Compound  Symmetry  Method  Remark  Enthalpy of mixing ΔH_mix from the Pm-3m end members MgAg and CdAg [meV atom⁻¹]
Mg3CdAg4  Im-3m  LDA  doubtful: it includes the strain energy of another functional's geometry  -7.434